Simulation summary

According to r²SCAN, Mn4La6P4O7 (R-3m, #166) has a largest atomic moment of 3.84 μB, a magnetisation of 0.00 T and a lead of parallel spins over the best other order of -378 meV per magnetic atom. According to r²SCAN, Bi2Sr2Ra4O11 (C2, #5) has a density of 7.99 g/cm³ and a cohesive energy of 4.64 eV/atom.